Q: What does r2SCAN ΔSCF give for a Zn atom (with a share of the trapped electrons; neighbours O at 2.01, 2.01 and 2.04 Å; nearest metal Zn at 2.60 Å; 1.99 Å from the defect) at an O vacancy (charge 0; the missing O was bonded to 1 In and 3 Zn; nearest metals Zn at 1.7 Å, Zn at 1.9 Å, Zn at 2.0 Å, In at 2.6 Å and Zn at 3.1 Å) in amorphous In-Zn-O with In:Zn = 1:5 (remark: not checked against measurements; a learned potential made the glass; it may ionize in a larger cell)?
A: The EB(Zn 2p) − ⟨EB(Zn 2p, defect-free film)⟩ is -0.46 eV.

Q: What does r2SCAN ΔSCF give for a Zn atom (with a share of the trapped electrons; neighbours O at 2.00, 2.02 and 2.05 Å; nearest metal Zn at 2.53 Å; 1.69 Å from the defect) at an O vacancy (charge 0; the missing O was bonded to 1 Ga and 3 Zn; nearest metals Zn at 1.7 Å, Zn at 1.7 Å, Zn at 1.9 Å, Ga at 2.1 Å and Ga at 3.3 Å) in amorphous indium gallium zinc oxide with an atomic ratio of In:Ga:Zn = 1:3:6 (remark: not checked against measurements; a learned potential made the glass)?
A: The EB(Zn 2p) − ⟨EB(Zn 2p, defect-free film)⟩ is -0.06 eV.

Task: estimate the r2SCAN ΔSCF result for a Zn atom (neighbours O at 1.95, 2.01 and 2.02 Å; H at 1.68 Å; nearest metal Zn at 2.67 Å; 1.68 Å from the defect) at interstitial H (charge -1; as H on metal; nearest metals Zn at 1.7 Å, Zn at 1.9 Å, Zn at 2.5 Å, Zn at 2.8 Å and Zn at 3.1 Å) in amorphous indium gallium zinc oxide with an atomic ratio of In:Ga:Zn = 2:1:3 (remark: not checked against measurements; a learned potential made the glass; usually not the lowest form at this charge; includes a lasting rearrangement of the glass; without the cell's charged background, about 0.2 eV higher per unit of positive charge).
Answer: EB(Zn 2p) − ⟨EB(Zn 2p, defect-free film)⟩ 0.06 eV

Task: estimate the LAK ΔSCF on r2SCAN geometries result for a Zn atom (neighbours O at 1.93, 1.97 and 2.01 Å; H at 1.65 Å; nearest metal Zn at 2.77 Å; 1.65 Å from the defect) at interstitial H (charge -1; as H on metal; nearest metals Zn at 1.6 Å, Ga at 1.7 Å, Ga at 3.5 Å, In at 3.5 Å and In at 3.6 Å) in amorphous indium gallium zinc oxide with an atomic ratio of In:Ga:Zn = 1:1:2 (remark: not checked against measurements; a learned potential made the glass; usually not the lowest form at this charge; without the cell's charged background, about 0.2 eV higher per unit of positive charge).
Answer: EB(Zn 2p) − ⟨EB(Zn 2p, defect-free film)⟩ -0.19 eV